1. one Cs atom on a free-standing octahedral (1T) ZrS2 monolayer missing one S atom from the upper face and a nearest S atom from the lower face: r2SCAN+rVV10 (remark: not checked against measurements; the empty opening is metastable) E_b for penetration through the sheet, from the landing site 2.87 eV
2. clean Ru(0001), O atom (bonded to C) of intact adsorbed Co(CO)3(NO), coverage 0.99 per nm²: RPBE ΔSCF on r2SCAN+rVV10 geometries (remark: not checked against measurements; partly dissociated, with a bond stretched by over 18%; a charge-transfer final state, so the main line may lie higher) ΔBE(O 1s) vs. O bonded to C in Co(CO)3(NO)(g) (adsorbate-free surface work function Φ added) -2.63 eV
3. reaction Si2Cl6* → 2 SiCl3* on Ni/Si-terminated NiSi(111) precovered with 5.2 Cl per nm², 1.16 nm² cell: rev-vdW-DF2 (remark: this method missed its lab check on clean surfaces' barriers; the search may have missed a lower arrangement of the layer; only an estimate, as no saddle converged; the clean surface's value is doubtful) change in transition-state energy from the clean surface, with both energies relative to the gas 1.97 eV
4. Ti (P63/mmc, hexagonal), calcium on a titanium site at an I2-type (0001) stacking fault: PBEsol on r2SCAN geometries (remark: not checked against measurements) segregation energy at the site closest to the fault plane (negative = bound) -0.131 eV
5. amorphous Ti47N33O20 with one Ti atom replaced by Y, mean over sites: RPBE on r2SCAN geometries (remark: not checked against measurements; a learned potential made the glass; sites were chosen for an easy hop of the host's atom) E_bind to an adjacent Ti vacancy (> 0 for attraction) 0.31 eV, activation barrier for a jump into an adjacent vacant Ti site 0.44 eV, activation energy of the vacancy hop relative to that of Ti itself (difference in barriers minus vacancy binding) -0.82 eV
6. 4H-SiC (P63mc, hexagonal), beryllium replacing silicon neighboring phosphorus replacing carbon, in its lowest form at each charge: HSE06 (remark: not checked against measurements) relaxation volume for q = -1, E_F at the VBM 9.2 Å³, relaxation volume at charge -1, Fermi level at the bottom of the conduction band 8.8 Å³, dE_f/dε_∥ ((001) biaxial strain, tension positive, charge state -1, E_F = E_VBM) -203 meV/%, strain derivative of the defect formation energy for uniaxial stress along [100] (tensile strain positive), charge state -1, E_F at the VBM, minimum over defect orientations -86 meV/%, maximum strain derivative of the defect formation energy over orientations, uniaxial tension along [100], charge state -1, Fermi level at the VBM -78 meV/%
7. HfZrO4 (Pc, monoclinic), aluminum replacing hafnium neighboring tantalum replacing hafnium, an ordered alloy, in its lowest form at each charge: HSE06 (remark: the supercell may bias an open shell's anisotropy; it may have changed its form; not checked against measurements) formation energy at -2% (001) biaxial strain relative to the unstrained crystal, charge state -1, Fermi level at the valence band maximum -234 meV
8. gas-phase ligand-exchange reaction GaH(C2H5)2 + AlH3 → GaH2(C2H5) + AlH2(C2H5): ωB97X-D3(BJ) ΔS of reaction at 1 bar and 298 K 28.0 J/(mol K), ΣZPE(products) − ΣZPE(reactants) 1.4 kJ mol⁻¹